DFT results

## monoclinic Mn$_6$Fe$_3$Co$_2$Ni (space group Cc, No. 9)
MACE-MPA-0 (machine-learned potential) results
incompressibility: 179 GPa

## orthorhombic ordered Hg$_{0.75}$Cd$_{0.25}$S (space group Amm2, No. 38)
PET-OMAD-S (machine-learned potential) results
incompressibility: 59 GPa

## tetragonal Sc$_4$LiAg$_3$ (space group P4/mmm, No. 123)
HSE06 hybrid DFT results
incompressibility: 63 GPa

## HgInPS (space group R3m), on the lattice of HgInPSe
DFT (PBEsol) results
incompressibility: 46 GPa

## hexagonal HfPtIn (space group P$\bar{6}$2m, No. 189)
MACE-MPA-0 (machine-learned potential) results
incompressibility: 143 GPa

## hexagonal ZrAgGa (space group P6$_3$/mmc, No. 194)
DFT (PBEsol) results
incompressibility: 122 GPa

## tetragonal TaSiNi$_{12}$Ga$_2$ (space group I4/mmm, No. 139)
MACE-MPA-0 (machine-learned potential) results
incompressibility: 191 GPa

## cubic PtIn$_4$ (space group Im$\bar{3}$m, No. 229)
r2SCAN meta-GGA results
incompressibility: 72 GPa

## SnTe3 (space group P4/nmm), started as P4/nmm
DFT-LDA results
incompressibility: 54 GPa

## LaAu (space group Pm-3m)
DFT (PBEsol) results
incompressibility: 76 GPa

## tetragonal Pb$_2$MgSi$_2$O$_7$ (space group P$\bar{4}$2$_1$m, No. 113)
DFT (PBEsol) results
incompressibility: 78 GPa

## cubic perovskite AgTaO$_3$
PET-OMat-S (machine-learned potential) results
incompressibility: 202 GPa